First-principles data

Compound  Symmetry  Method  Harmonic average of the effective mass of holes over crystal directions [m0]
Ta3VO10  Pm  PBE  2.602